First-principles data

When Ge<sub>3</sub>SiO<sub>8</sub> [C2/m] is calculated with GGA-PBEsol, the mean nearest-neighbour (NN) distance of germanium for a coordination number of 6 is 1.890 angstrom.
When Zn<sub>Al</sub> (site 1 of 6) in Ta<sub>2</sub>NbWAl<sub>12</sub> [Pmmm] (sublattice concentration 1/24) is calculated with DFT-LDA, the DOS within ~0.4 eV of E<sub>F</sub> is 0.192 states/eV per atom.